{"formula": "Cs5PtAs2", "sg": "P63/mmc", "xc": "r²SCAN+rVV10", "electrons per atom (filled shells, Cs 5p)": 5.9, "band centre from the Fermi level (filled shells, Cs 5p) [eV]": -10.36, "electrons per atom (filled shells, Pt 5d)": 9.2, "band centre from the Fermi level (filled shells, Pt 5d) [eV]": -2.42, "electrons per atom (filled shells, As 4s)": 1.8, "band centre from the Fermi level (filled shells, As 4s) [eV]": -9.88}
{"formula": "cubic CsAuCl3", "xc": "r²SCAN+rVV10", "states at the Fermi level per eV per atom of its element (Au 5d)": 0.37, "states at the Fermi level per eV per atom of its element (Cl 3p)": 0.16}
{"formula": "Cs3Mn3V4O16", "sg": "P-1", "xc": "HSE06 hybrid DFT", "sizes of the largest moments within atomic spheres (Mn) [μB]": 3.35}
{"formula": "Hf2Mn3Ge", "sg": "P63/mmc, hexagonal", "xc": "r2SCAN meta-GGA", "electrons per atom (filled shells, Hf 5d)": 3.1, "band centre from the Fermi level (filled shells, Hf 5d) [eV]": -1.99, "electrons per atom (filled shells, Mn 3d)": 5.7, "band centre from the Fermi level (filled shells, Mn 3d) [eV]": -2.42, "electrons per atom (filled shells, Ge 4s)": 1.4, "band centre from the Fermi level (filled shells, Ge 4s) [eV]": -9.55}
{"formula": "MgInCr4Se8", "sg": "F-43m", "xc": "r2SCAN meta-GGA", "states at the Fermi level [per eV per atom]": 0.43}
{"formula": "Na5Eu4Si4O16F", "sg": "I-4, tetragonal", "xc": "r2SCAN meta-GGA", "bulk over shear modulus": 2.25, "longitudinal sound speed [km/s]": 5.81, "transverse sound speed [km/s]": 3.07, "mean sound speed [km/s]": 3.43, "Debye temperature [K]": 440, "minimum lattice thermal conductivity [W/(m K)]": 1.2}
{"formula": "BaMg2Ag3", "sg": "Cmcm, orthorhombic", "xc": "r2SCAN meta-GGA", "unscreened plasma energy of free electrons [eV]": 3.79, "least unscreened plasma energy over polarisations [eV]": 3.23, "lowest plasmon [eV]": 8.24, "plasmonic quality −ε1/ε2 at 633 nm": 1.1, "sunlight absorbed by an opaque piece [%]": 27, "daylight through a 10 nm film [%]": 37}
{"formula": "LiPuO4", "sg": "P21/c, monoclinic", "xc": "r2SCAN meta-GGA", "formation energy [eV/atom]": -2.4}
{"formula": "La2Ag4InGa3", "sg": "P-4m2, tetragonal", "xc": "r2SCAN meta-GGA", "calculated band gap [eV]": 0.0}
{"formula": "EuZrI6", "sg": "C2/c, monoclinic", "xc": "r²SCAN+rVV10", "site moments (Eu) [μB]": 6.82, "site moments (Zr) [μB]": 0.10}
{"formula": "LiCe2Ir4Si3", "sg": "P-4m2, tetragonal", "xc": "r2SCAN meta-GGA", "nearest neighbours (Ir–Si) [Å]": 2.39, "nearest neighbours (Li–Ir) [Å]": 2.48, "nearest neighbours (Ce–Ir) [Å]": 3.08}
{"formula": "Ca2Ga", "sg": "P-62m, hexagonal", "xc": "r2SCAN meta-GGA", "nearest neighbours (Ca–Ga) [Å]": 3.05}
{"formula": "phoenicochroite (lead chromate oxide)", "xc": "r2SCAN meta-GGA", "bulk over shear modulus": 2.96, "longitudinal sound speed [km/s]": 2.91, "transverse sound speed [km/s]": 1.41, "mean sound speed [km/s]": 1.58, "Debye temperature [K]": 186, "minimum lattice thermal conductivity [W/(m K)]": 0.50}
{"formula": "Na3LiNp2N6", "sg": "C2/m", "xc": "r²SCAN shifted to the HSE06 gap+SOC", "calculated onset above band gap [eV]": 0.10, "onset of direct absorption at 10 per μm [eV]": 1.96, "direct absorption at 589 nm [per μm]": 18, "efficiency of an ideal solar cell 0.5 μm thick by direct absorption [%]": 23.8}
{"formula": "Dy3Ni13B2", "sg": "P6/mmm, hexagonal", "xc": "r2SCAN meta-GGA", "net moment without 4f moments [μB per formula unit]": 0.00}
{"formula": "Y5Ru4Pt", "sg": "P4/mmm", "xc": "r2SCAN meta-GGA", "mean Bader basin volume (Y) [Å³]": 14.3, "mean Bader basin volume (Ru) [Å³]": 25.0, "mean Bader basin volume (Pt) [Å³]": 26.4}
{"formula": "Ba3Cu2Zn2P4", "sg": "P-3m1, trigonal", "xc": "r2SCAN meta-GGA", "elastic constant (C11) [GPa]": 122, "elastic constant (C12) [GPa]": 28.0, "elastic constant (C13) [GPa]": 39.2, "elastic constant (C33) [GPa]": 119, "elastic constant (C44) [GPa]": 37.9, "elastic constant (C14) [GPa]": -4.4}
{"formula": "ZrTa2Nb6", "sg": "C2/m, monoclinic", "xc": "r2SCAN meta-GGA", "unscreened plasma energy of free electrons [eV]": 5.35, "least unscreened plasma energy over polarisations [eV]": 5.27, "lowest plasmon [eV]": 10.16, "plasmonic quality −ε1/ε2 at 633 nm": 0.36, "sunlight absorbed by an opaque piece [%]": 31, "daylight through a 10 nm film [%]": 28}
{"formula": "C4H12N14O2", "sg": "P21/c, monoclinic", "xc": "r²SCAN+rVV10", "nearest neighbours (H–N) [Å]": 1.01, "nearest neighbours (O–N) [Å]": 1.28, "nearest neighbours (N–N) [Å]": 1.31, "nearest neighbours (C–N) [Å]": 1.33}
{"formula": "Ba6Mg5Zn", "sg": "Cmmm, orthorhombic", "xc": "r2SCAN meta-GGA", "formation energy [eV/atom]": -0.1}
{"formula": "Mn2FeSi", "sg": "I4/mmm, tetragonal", "xc": "r2SCAN meta-GGA", "states at the Fermi level per eV per atom of its element (Mn 3d)": 0.44, "states at the Fermi level per eV per atom of its element (Fe 3d)": 0.42, "states at the Fermi level per eV per atom of its element (Si 3p)": 0.17}
{"formula": "K4HI2Cl", "sg": "P2/m, monoclinic", "xc": "r²SCAN+rVV10", "nearest neighbours (K–H) [Å]": 3.05, "nearest neighbours (K–Cl) [Å]": 3.14, "nearest neighbours (K–I) [Å]": 3.41}
{"formula": "LaHoS3", "sg": "P21/m, monoclinic", "xc": "r2SCAN meta-GGA", "electrons per atom (filled shells, La 5d)": 1.7, "electrons per atom (filled shells, La 4f)": 0.2, "band centre from the valence band top (filled shells, La 4f) [eV]": -1.71, "electrons per atom (filled shells, Ho 5d)": 1.8, "electrons per atom (filled shells, S 3p)": 4.7, "band centre from the valence band top (filled shells, S 3p) [eV]": -2.14}
{"formula": "La3ZrN4", "sg": "Cmmm, orthorhombic", "xc": "r2SCAN meta-GGA", "electrons per atom (filled shells, La 5d)": 1.5, "band centre from the Fermi level (filled shells, La 5d) [eV]": -2.73, "electrons per atom (filled shells, La 4f)": 0.2, "band centre from the Fermi level (filled shells, La 4f) [eV]": -2.28, "electrons per atom (filled shells, Zr 4d)": 2.1, "band centre from the Fermi level (filled shells, Zr 4d) [eV]": -3.04}
{"formula": "Pb2VO2(SeO3)2Cl", "sg": "P21, monoclinic", "experiment": "Pb2VO2(SeO3)2Cl (monoclinic): band gap = 2.41 eV", "xc": "HSE06 hybrid DFT", "calculated least direct gap [eV]": 2.62, "calculated band gap with spin-orbit coupling [eV]": 2.49, "calculated least direct gap with spin-orbit coupling [eV]": 2.63}
{"formula": "CsRbCO3", "sg": "C2/c", "xc": "HSE06 hybrid DFT", "calculated band gap [eV]": 5.5}
{"formula": "FeScO2Cl2", "sg": "Pmm2, orthorhombic", "xc": "r²SCAN+U+rVV10 shifted to the HSE06 gap", "onset of direct absorption at 1 per μm [eV]": 3.50, "calculated onset above band gap [eV]": 0.07, "onset of direct absorption at 10 per μm [eV]": 3.82, "direct absorption at 589 nm [per μm]": 0.00, "efficiency of an ideal solar cell 0.5 μm thick by direct absorption [%]": 1.3}
{"formula": "Ga4Bi", "sg": "Imma, orthorhombic", "xc": "r2SCAN meta-GGA", "plasma frequency [eV]": 7.16, "rms Fermi velocity [×10⁵ m/s]": 10.7, "resistivity times mean free path [×10⁻¹⁶ Ω m²]": 11.1, "lowest plasma frequency [eV]": 5.56, "highest plasma frequency [eV]": 8.42, "resistivity times mean free path along best axis [×10⁻¹⁶ Ω m²]": 8.43}
{"formula": "CuSb2", "sg": "Pnnm, orthorhombic", "xc": "r2SCAN meta-GGA", "shear modulus [GPa]": 24.2, "Young's modulus [GPa]": 65.5, "Poisson ratio": 0.35, "density [g/cm³]": 7.36, "hydrostatic bulk modulus [GPa]": 74.3, "universal anisotropy index": 0.74}
{"formula": "chalcopyrite GaAs0.5P0.5", "sg": "I-42d, tetragonal", "xc": "r2SCAN meta-GGA", "shear modulus [GPa]": 52.7, "Young's modulus [GPa]": 130, "Poisson ratio": 0.23, "density [g/cm³]": 4.75, "hydrostatic bulk modulus [GPa]": 79.9, "universal anisotropy index": 0.42}
{"formula": "BaMn2FeSi2O9", "sg": "C2, monoclinic", "xc": "r²SCAN+U", "electron effective mass [m_e]": 4.50}
{"formula": "La2Ir4AlSn3", "sg": "P-4m2, tetragonal", "xc": "r2SCAN meta-GGA", "resistivity times mean free path along worst axis [×10⁻¹⁶ Ω m²]": 25.5}